Compound	Functional	Result
Mo_W–H_ad defect pair in a free-standing trigonal-prismatic (2H) WS2 monolayer	HSE06	most stable charge with Fermi level in mid gap 0.00 e; highest stable charge 1 e; lowest stable charge -1 e
Nb on Mo's site beside O on S's site in free-standing monolayer 2H-MoS2	rev-vdW-DF2	most stable charge with Fermi level in mid gap -1 e
Ag_Pd in free-standing monolayer penta-PdSe2	rev-vdW-DF2	most stable charge with Fermi level in mid gap 0.00 e
Cu on Se's site in free-standing monolayer 2H-MoSe2	HSE06	most stable charge with Fermi level in mid gap 0.00 e; highest stable charge 1 e; lowest stable charge -1 e
an adatom of Cu on free-standing monolayer h-BN	rev-vdW-DF2	most stable charge with Fermi level in mid gap 0.00 e
Sb on Sn's site beside a vacancy of S in free-standing monolayer 1T-SnS2	dielectric-dependent range-separated hybrid r2SCAN	most stable charge with Fermi level in mid gap 1 e; highest stable charge 1 e; lowest stable charge -1 e
adsorbed Cl atom on an isolated single layer of 2D antimony in the buckled honeycomb phase	r2SCAN+rVV10	most stable charge with Fermi level in mid gap -1 e
Re_Mo–V_Te complex in free-standing monolayer 2H-MoTe2	rev-vdW-DF2	most stable charge with Fermi level in mid gap 0.00 e
Se adatom on freestanding monolayer 1T-ZrSe2	rev-vdW-DF2	most stable charge with Fermi level in mid gap 0.00 e
O on Se's site beside a vacancy of Se across the layer in free-standing monolayer 2H-WSe2	rev-vdW-DF2	most stable charge with Fermi level in mid gap 0.00 e
Pd on Pt's site beside a vacancy of Se in free-standing monolayer 1T-PtSe2	r2SCAN+rVV10	most stable charge with Fermi level in mid gap 0.00 e
In on Sn's site in free-standing monolayer 1T-SnSe2	dielectric-dependent range-separated hybrid r2SCAN	most stable charge with Fermi level in mid gap -1 e; highest stable charge 1 e; lowest stable charge -1 e